Calculated properties

Ta4W5 in I4/mmm by EAM (force field) -> compression modulus 251 GPa
SrAu3Ni2 in P6/mmm by r²SCAN -> compression modulus 117 GPa
MoRuAl in P-6m2 by r²SCAN -> compression modulus 230 GPa
Ti4MnCo in Cmmm by r²SCAN -> compression modulus 156 GPa
C2H6N10S2 in P-1 by rVV10 -> compression modulus 24 GPa
W4Ni in I4/m by EAM (force field) -> compression modulus 227 GPa
CdZn7S5Se3 in P3m1 by Stillinger-Weber (force field) -> compression modulus 80 GPa
CsKS in Pnma by r²SCAN -> compression modulus 20 GPa
Mo10CuAgAl4 in I-42m by SevenNet-0 (machine-learned potential) -> compression modulus 195 GPa
Cs2AlGaS4 in C2 by GGA-PBEsol -> compression modulus 14 GPa
Ni4Cu3 in I4/mmm by EAM (force field) -> compression modulus 166 GPa
Hf2InN in R3m by PET-OMAD-S (machine-learned potential) -> compression modulus 140 GPa
WCu7 in Fm-3m by HSE -> compression modulus 148 GPa
Gd2MnIr4As3 in P-4m2 by MACE-MPA-0 (machine-learned potential) -> compression modulus 151 GPa
Zr2FeIr2CoAl2 in P-4m2 by MACE-MPA-0 (machine-learned potential) -> compression modulus 176 GPa
Hf2WPt in P4/mmm by r²SCAN -> compression modulus 190 GPa